Calculations on the reaction O-H* + InMe3 → O-InMe2* + CH4 (first ligand exchange) on hydroxylated monoclinic HfO2(001), with 7.6 bridging OH per nm² (A_cell = 1.06 nm²) with r2SCAN+rVV10 yield a vacuum-referenced highest occupied level of the reacted slab once any volatile product has desorbed of -6.10 eV, an E_LUMO − E_vac of the slab after reaction, with any gaseous byproduct removed of -2.23 eV and an outward dipole moment change Δμ per cell after the reaction step, relative to the surface before it, excluding any gas-phase product of 0.05 e Å.